## baddeleyite-type hafnium dioxide, carbon-for-oxygen substitution, O_3c site, defect charge +4, C relaxed to an interstitial-like position next to the vacated site
GGA-PBEsol results
carbon–oxygen separation (2 closest O atoms neighbouring C or its initial position): 1.31 Å
spring constant for stretching between carbon and each of the 2 closest oxygen atoms adjacent to it or to its initial position: 31.8 eV/Å²
d(C–O) for the 3rd closest O neighboring C or its starting site: 2.39 Å
longitudinal spring constant between carbon and its 3rd nearest oxygen atom among the neighbors of its relaxed and initial positions: -0.2 eV/Å²
distance r(C–Hf) to the nearest Hf (counting atoms neighbouring C or its initial position): 2.46 Å
k_stretch(C–Hf) for the Hf closest to C among those adjacent to it or to its initial site: 3.3 eV/Å²

## clean W(110) surface, reaction Hf(NEtMe)4 → C12H31HfN4* + H* (by C-H scission; Hf(NEtMe)4 = tetrakis(ethylmethylamido)hafnium) at a full inhibitor layer of butanethiol (bound by BuSH → C4H9* + S* + ½ H2; 2.7 per nm²), less one molecule per cell,, surface cell area 1.48 nm²
r²SCAN+rVV10 results
q_B(reacting W, TS) from Bader charge analysis: 0.17 e
q_B(reacting C, TS) from Bader charge analysis: 0.49 e
q_B(reacting H, TS) from Bader charge analysis: -0.34 e

## isolated neutral H–Ir atom pair, lowest-lying state found, unrestricted orbitals
scalar-relativistic Hartree-Fock results
remark: unlike r2SCAN's
excess of α over β electrons at an interatomic distance of 0.6 Å: 2
excess of α over β electrons at an interatomic distance of 0.7 Å: 2
excess of α over β electrons at an interatomic distance of 0.8 Å: 2

## aqueous cleavage of the Si-Sb bond of SiH2(OH)-SbH2 (a cluster model of antimony-doped silicon) by OH⁻, 3 added explicit waters, c(etchant) = 1 mol/L, along the associative path
ωB97M-V/SMD//B3LYP-D4 results
remark: this method missed its lab check
electronic energy of the product complex relative to the isolated reactants: -137.8 kJ/mol